We ran SCAN on titanium orthosilicate (TiSiO4) (F-43m, cubic) (remark: doubtful) and found that its hole effective mass (harmonic mean over directions) is 1.628 m₀.

When YSc3In3N7 (I4mm, tetragonal) (+3.6% shear strain between [110] and [001]) is calculated with DFT-PBE (remark: doubtful: the gap is so narrow that the bands may be inverted), the hole effective mass (harmonic mean over directions) is 0.354 m₀.

When Li2NbBiO6 (R-3, rhombohedral) (+3% uniaxial strain along [0001], other dimensions held) is calculated with DFT-PBEsol, the hole effective mass (harmonic mean over directions) is 1.986 m₀, the elastic strain energy is 5.795 meV atom⁻¹ and the longitudinal stress in uniaxial tension (+) or compression (−) is 5.986 GPa.

When CdGe2I6 (P-3m1, trigonal) (+3% biaxial strain in the (0001) plane, other dimensions held) is calculated with GLLB-SC (remark: doubtful), the hole effective mass (harmonic mean over directions) is 0.949 m₀.